Computed values

Formula & Symmetry & Functional & Total magnetic moment per atom [μ_B/atom] \\
\hline
WScN$_3$ & R3c & r2SCAN & 0.0 \\
KAg2SbSe4 & Ama2 & r2SCAN+rVV10 & 0.0 \\